Simulation summary

crystal; symmetry; case; functional; volume [Å³/atom]
Co3NiSi8; Pmmm; +1% biaxial strain in the (001) plane; PET-OMAD-S (machine-learned potential); 13
SnSSe; Cm; (100) plane strained biaxially by -1.2%; PBE+D3(BJ); 24